Simulation summary

r²SCAN run on Zr16AsO31 (space group P1) (remark: the magnetic order is undecided) finished: net magnetization = 0.0 μ_B/atom
r²SCAN run on (109) TiAg6Al2 surface (space group I4/mmm) finished: workfunction = 4.5 eV
r²SCAN+rVV10 run on V2W8Mo2O35 (space group P-1) finished: bulk modulus = 112 GPa
r²SCAN run on SrUO4 (space group Cmmm), interstitial He finished: binding energy Eb of one inserted He atom = -0.62 eV, volume occupied by a single inserted He atom = -1.2 Å3, total magnetic moment of the cell with one extra He atom relative to the pristine cell = 0.00 μ_B